HSE06-D3(BJ)//r2SCAN+rVV10 predicts that the etch step (*Si)2(*SiH)SiH + H(g) → (*Si)(*SiH)SiH2 + *Si (H• breaking the Si-Si back bond; doped with As; As in place of a subsurface Si, two bonds from the site) on Si(100)-2×1 with the dangling bond of every dimer atom saturated by one H (1.18 nm² supercell) (remark: a state is metallic, and so sensitive to the k-mesh; its electronic state is in doubt; its k-points omit Γ, so the gap may be too wide) has a calculated HOMO–LUMO gap of the thin slab before the step, including surface states of 0.00 eV.
r2SCAN+rVV10 predicts that the reaction Hf-O-H* + Hf(NMe2)4 → Hf-O-Hf(NMe2)3* + HNMe2 (next cycle's ligand exchange; following O-H* + HfCl4 → O-HfCl3* + HCl and then O-HfCl3* + H2O → O-HfCl2(OH)* + HCl and then O-HfCl2(OH)* + H2O → O-HfCl(OH)2* + HCl and then O-HfCl(OH)2* + H2O → O-Hf(OH)3* + HCl; the grafted Hf is bonded to one O and one OH of the surface) on silanol-terminated SiO₂(101) in the α-cristobalite structure, αOH = 4.9 OH/nm² (single silanols only) (surface cell area 1.63 nm²) (remark: not checked against measurements; other bonds change too) has an energy of the separated products relative to the separated reactants of -1.59 eV, an E_rxn with the gaseous product still adsorbed, relative to the separated reactants of -3.02 eV and a desorption energy of the gas-phase product of 1.43 eV.
ωB97M-V//ωB97X-D3(BJ) predicts that the gas-phase dissociation BMe2Br⁻ → BMe2 + Br⁻ (remark: not checked against measurements; the ion is at best metastable) has a D(0 K) of 1.02 eV.
RPBE + dilute-defect thermodynamics with r2SCAN vibrations predicts that W substituting for Si and paired with an Si self-interstitial in W₅Si₃ in No. 140 (lowest-energy structure identified) (remark: not checked against measurements) has a log10 of the equilibrium defect concentration per lattice site at 400 °C in the stoichiometric crystal of -33.2, a base-10 logarithm of the equilibrium number of defects per lattice site at 400 °C in off-stoichiometric material with 0.2 at.% excess silicon of -34.4 and a base-10 logarithm of the equilibrium number of defects per lattice site at 400 °C in off-stoichiometric material with 0.2 at.% excess tungsten of -32.7.